Computed values

According to HSE06, Ba5Ta2O10 [Ama2] has a calculated bandgap energy of 4.26 eV.